DFT results

| Compound | Space group | Functional | Result |
|---|---|---|---|
| Nb₃Rh | Pm-3n | r2SCAN meta-GGA | single-axis rms displacement u_rms (Nb, 0 K) 0.035 angstrom; single-axis rms displacement u_rms (Rh, 0 K) 0.035 angstrom |
| CFe₂Si₂Y₂ | C2/m | r2SCAN meta-GGA | single-axis rms displacement u_rms (Y, 0 K) 0.036 angstrom; single-axis rms displacement u_rms (Fe, 0 K) 0.038 angstrom; single-axis rms displacement u_rms (Si, 0 K) 0.048 angstrom; single-axis rms displacement u_rms (C, 0 K) 0.056 angstrom |